First-principles data

compound, case, functional, remark, defect transition level (+1/-1) above E_V of Si0.75Ge0.25 [eV]
an O vacancy with added OH near the interface of SiO2 on Si0.75Ge0.25(001) strained to Si, 0.3 Å into the Si0.75Ge0.25 from interface 1, HSE06, one site in one model; one charge is only metastable; a lower structure may be missing; this method missed its lab check, 1.09